Calculated properties

r2SCAN ΔSCF on r2SCAN+rVV10 geometries predicts that a surface O atom (bonded to Si, and to Al of the adsorbate; 0.3 Å below the adsorbate-free surface's top heavy atom) beside reacted Al(NEt2)3 (turned into C12H31AlN3 (with H from the slab, on O)) on α-cristobalite SiO2(101) slab with single (Q3) silanols at a coverage of 4.9 nm⁻² (coverage 0.61 per nm²) (remark: its lab check passed, but had no case like this; other products may be lower) has a core-level O 1s binding energy (from the vacuum level of the adsorbate-free surface, calibrated to one measured line) of 536.84 eV, a core-level O 1s binding-energy shift (relative to the substrate's own line) of -1.13 eV, an initial-state part of the O 1s shift (relative to the substrate's own line) of -0.77 eV and a final-state (screening) part of the O 1s shift (relative to the substrate's own line) of -0.36 eV.